Simulation summary

[PBEsol] zirconium titanium arsenide (ZrTiAs) (space group I4/mmm, tetragonal), pressure: 15 GPa: calculated band gap = 0.00 eV
[r2SCAN] mercury hafnium titanium nitride (Hg3HfTi2N6) (space group C2/m, monoclinic): hole mass (harmonic mean over directions) = 0.433 m_e
[GW (G₀W₀@r2SCAN)] Sn5SSe3Te (space group R3m, rhombohedral) (remark: doubtful): calculated smallest direct gap = 0.335 eV
[HSE06] barium lutetium oxide (Ba3Lu2O7) (space group I4/mmm, tetragonal), pressure: 6 GPa: density of states within about 0.4 eV of the Fermi level = 0.560 states/eV per atom
[LDA] TaHf2Se3Te3 (space group P3m1, trigonal) (remark: doubtful: it includes the strain energy of another functional's geometry): formation energy = -0.86 eV/atom
[LDA] VRu2Si (space group P4/mmm): lowest optical phonon at the zone centre (negative if imaginary) = 150.0 cm⁻¹
[r2SCAN] yttrium zirconium copper germanide (YZrCu2Ge2) (space group P-6m2, hexagonal): density of states within about 0.2 eV of the Fermi level = 0.398 states/eV per atom
[HSE12s] Heusler InCu2Y (remark: without LO-TO splitting): highest zone-center phonon frequency = 187 cm-1
[HISS] MgLaNi2As2 (space group P-3m1): volume = 17.0 Å³/atom
[LDA (VWN)] Hf2Cr3Mn intermetallic (space group R-3m, rhombohedral): density of states within about 0.2 eV of the Fermi level = 0.728 states/eV per atom
[MACE-MPA-0 (machine-learned potential)] titanium gallium oxide (Ti2GaO) (space group R3m, rhombohedral): shear modulus (Hill average) = 68.13 GPa, Young's modulus (Hill average) = 177.4 GPa, elastic constant C11 = 205.2 GPa, elastic constant C12 = 91.44 GPa, elastic constant C13 = 122.5 GPa, elastic constant C33 = 294.1 GPa
[LDA] potassium copper sulfide (KCuS) (space group P-6m2, hexagonal): formation energy = -0.82 eV/atom
[DD-r2SCANH] magnesium cadmium zinc oxide (Mg2CdZn3O6) (space group P3m1, trigonal), biaxially strained by -0.8% in the (10-10) plane: calculated smallest direct gap = 4.062 eV
[PBEsol] CaNi2Zn2 intermetallic (space group I4/mmm, tetragonal): lowest optical phonon at the zone centre (negative if imaginary) = 101.9 cm⁻¹
[rVV10] cadmium zinc mercury selenide (Cd4ZnHgSe6) (space group P1, triclinic) (remark: doubtful: it includes the strain energy of another functional's geometry): energy of mixing from Cd2HgSe3 and Cd2ZnSe3 in the Cc structure = 3.534 meV/atom
[optB86b-vdW] W2AlNi (space group Pmm2): calculated band gap = 0.00 eV